Formula; Space group; System; Method; Remark; Result
a-InGaZnO4 at a low density of 5.53 g/cm³; -; "O atom (bonded to 3 Ga; 3.27 Å from the defect) at an O vacancy (charge +2; the missing O was bonded to 2 In and 1 Ga; nearest metals In at 2.2 Å, Ga at 2.3 Å, In at 2.4 Å, In at 3.3 Å and Ga at 3.6 Å)"; r2SCAN; "not checked against measurements; a learned potential made the glass; without the cell's charged background, about 0.2 eV higher per unit of positive charge; with the core hole its sign may differ"; "initial-state O 1s core-level binding energy shift relative to the O average in the defect-free film 0.62 eV; initial-state ΔBE(O 1s) vs. the same atom without the defect 0.14 eV"
SiCl2* → SiCl* + Cl* on Ru/Si-terminated RuSi(110) with the CsCl structure; -; -; r²SCAN+rVV10//rev-vdW-DF2; not checked against measurements; reaction energy at infinite separation of the adsorbed species 0.42 eV
alpha-As2Te3; C2/m; P on As's site, on the 4i site with 3 Te neighbours at a mean 2.67 Å; HSE06; -; "distance between P and its nearest neighbor Te in the 0 charge state 2.48 Å; P displacement from the ideal lattice site, charge state 0 0.11 Å"
CH3C(O)CHC(CH2)O(ads) → CH2C(O)CHC(CH2)O(ads) + H(ads) on the Ru(0001) surface; -; -; rev-vdW-DF2; this method missed its lab check; forward activation barrier from the adsorbed reactant 0.17 eV